Within TM, Y4Ti3O12 in R-3, #148 is found to have a ΔH_f of -3.5 eV per atom.
LaY3Si4 in Cm, #8 (Cm order with 39% unlike pairs) was studied in PBEsol, where its ΔH_f equals -0.9 eV per atom.
Within HSE06, Ta5CN4 in R-3m, #166 is found to have an electronic density of states near the Fermi level (within about 0.2 eV) of 0.318 states/eV per atom.
Ac2S2Te in P-3m1 was studied in PBEsol, where its ΔH_f equals -2.1 eV per atom.
RbFeZn3F9 in P-6c2 was studied in PBE+U, where its volume equals 19 Å3/atom.
Pd2Si3 in P63/mmc, #194 was studied in PET-OMAD-S (machine-learned potential), where its wavenumber of the lowest-lying optical phonon at the Brillouin zone centre (negative if imaginary) equals 49.19 cm^-1.
Within LDA (VWN), Cu5PtNi2 in I4/mmm, #139 is found to have a theoretical energy band gap of 0.0 eV.
Within SevenNet-0 (machine-learned potential), Mn2CoPd9 in I4/mmm, #139 (I4/mmm order with 56% unlike pairs) is found to have an E − E(P4/mmm ordering) of -0.457 meV/atom.